DFT results

DFT-PBEsol predicts that GaTaN2O (C2/m) (on the lattice of AlTaN2O) has a hole effective mass (harmonic mean over directions) of 0.729 mₑ.
r2SCAN+rVV10 predicts that a 2D sheet of Bi$_5$SbTe$_9$ (in-plane ε$_{xx}$ = ε$_{yy}$ = -1%) has a hole effective mass (harmonic mean over directions) of 1.062 mₑ.
DFT-PBEsol gives tetragonal Ag$_3$Na$_3$O$_2$I$_2$ (P-4m2) (ε$_{biax}$ = +2% in the (001) plane, all other strains zero) (remark: doubtful) a hole effective mass (harmonic mean over directions) of 1.282 mₑ.
DFT-PBE gives Ba2ZrTiO6 (P4/mmm) (+4.5% shear strain between [001] and [110]) a hole effective mass (harmonic mean over directions) of 1.286 mₑ, a strain energy E$_s$ of 8.918 meV/atom and a shear component of the stress tensor of 4.492 GPa.
mBJ predicts that tetragonal ScLaMgO$_4$ (I4mm) (cell parameters taken from MgLaLuO$_4$) (remark: doubtful) has a hole effective mass (harmonic mean over directions) of 2.529 mₑ.
DFT-PBE gives wurtzite CdTe a hole effective mass (harmonic mean over directions) of 0.167 mₑ. Experimentally, CdTe (zincblende, F-43m) has a hole mass of 0.66 m_e (77 K).
DFT-PBE gives CdHgMg3Se5 (Imm2) a hole effective mass (harmonic mean over directions) of 0.367 mₑ.
DFT (LDA) gives monoclinic Sn$_3$GeS$_4$ (Cm) a hole effective mass (harmonic mean over directions) of 0.267 mₑ.
rSCAN predicts that Cd7S6Se (R3m) (-1.5% biaxial strain in the (0001) plane) has a hole effective mass (harmonic mean over directions) of 0.441 mₑ.
DFT-PBE predicts that monoclinic TaScO$_4$ (P2$_1$) (remark: doubtful) has a hole effective mass (harmonic mean over directions) of 3.531 mₑ.
DFT-PBE gives rhombohedral SnSi$_4$C$_5$ (R3m) (sheared by +2.25% between the [1-100] and [0001] axes) a hole effective mass (harmonic mean over directions) of 0.612 mₑ, a strain energy E$_s$ of 2.278 meV/atom and a shear component of the stress tensor of 2.804 GPa.
DFT-PBEsol predicts that HfO2 (Pnma) (on the lattice of TiO2) (remark: doubtful) has a hole effective mass (harmonic mean over directions) of 2.801 mₑ.
DFT-PBE gives tetragonal CdPb$_2$F$_6$ (I4/mmm) a hole effective mass (harmonic mean over directions) of 1.098 mₑ.
DFT (LDA) gives monoclinic Sn$_2$GeSi$_3$N$_8$ (Pm) (remark: doubtful) a hole effective mass (harmonic mean over directions) of 2.272 mₑ.
DFT-r2SCAN predicts that orthorhombic Nb$_2$O$_5$ (Pmmn) (+2.25% biaxial strain parallel to (010)) has a hole effective mass (harmonic mean over directions) of 2.131 mₑ, a strain energy E$_s$ of 9.121 meV/atom and a mean in-plane stress σ$_∥$ (positive = tensile) of 4.673 GPa.
RPBE predicts that rhombohedral Li$_7$SbO$_6$ (R3) (remark: doubtful) has a hole effective mass (harmonic mean over directions) of 5.545 mₑ.
PBE+U gives rhombohedral Mn$_2$PCl (R-3m) a hole effective mass (harmonic mean over directions) of 0.817 mₑ and a maximum spin magnetic moment on a single atom of 4.340 μ_B.
DFT-r2SCAN gives monoclinic Sn$_2$Hf$_2$S$_7$Te (Cm) (remark: doubtful: the gap is so narrow that the bands may be inverted) a hole effective mass (harmonic mean over directions) of 0.409 mₑ.
DFT-PBEsol predicts that monoclinic Sc$_2$GeSiO$_7$ (Cm) (+0.8% biaxial strain parallel to (010)) (remark: doubtful) has a hole effective mass (harmonic mean over directions) of 2.507 mₑ.
rSCAN predicts that monoclinic SrC$_2$ (remark: doubtful) has a hole effective mass (harmonic mean over directions) of 2.873 mₑ.
RPBE predicts that orthorhombic Al$_3$PAs$_2$ (Cmc2$_1$) (+3% [010] uniaxial strain) has a hole effective mass (harmonic mean over directions) of 0.355 mₑ.
mBJ gives Sr2PbSnO6 (I4/m) (remark: doubtful) a hole effective mass (harmonic mean over directions) of 1.148 mₑ.
SCAN predicts that Y2Ga2AlInN6 (P1) has a hole effective mass (harmonic mean over directions) of 1.496 mₑ.
GLLB-SC predicts that tetragonal HgNa$_2$O$_2$ (I4/mmm) (+2.4% biaxial strain parallel to (001)) (remark: doubtful) has a hole effective mass (harmonic mean over directions) of 3.092 mₑ.
DFT (LDA) gives orthorhombic GeTiO$_4$ (Pmn2$_1$) (cell parameters taken from GeSiO$_4$) a hole effective mass (harmonic mean over directions) of 1.972 mₑ.
GLLB-SC predicts that tetragonal Zn$_4$SSe$_2$Te (I-4) has a hole effective mass (harmonic mean over directions) of 0.279 mₑ.
DFT-PBE predicts that rhombohedral CaK$_2$C$_2$O$_6$ (R-3m) (-1.5% biaxial strain parallel to (0001)) (remark: doubtful) has a hole effective mass (harmonic mean over directions) of 2.261 mₑ.
DFT-PBEsol predicts that trigonal CdZn$_2$Ca$_3$S$_3$Se$_3$ (P31m) (remark: doubtful) has a hole effective mass (harmonic mean over directions) of 0.342 mₑ.
DFT-PBEsol predicts that Cl6PbSnZn (#149) (lattice parameters set to CdSnPbCl6 values) (remark: doubtful) has a hole effective mass (harmonic mean over directions) of 0.706 mₑ.
DFT-PBE predicts that rhombohedral NbTaLiNaO$_6$ (R3) (ε$_{biax}$ = +3.6% in the (0001) plane, all other strains zero) (remark: doubtful) has a hole effective mass (harmonic mean over directions) of 2.624 mₑ.
DFT-PBE predicts that AgLi7O4 (R-3m) has a hole effective mass (harmonic mean over directions) of 2.101 mₑ.
DFT (LDA) predicts that berlinite AlPO4 (P3121) (-1% biaxial strain in the (0001) plane) (remark: doubtful) has a hole effective mass (harmonic mean over directions) of 3.805 mₑ.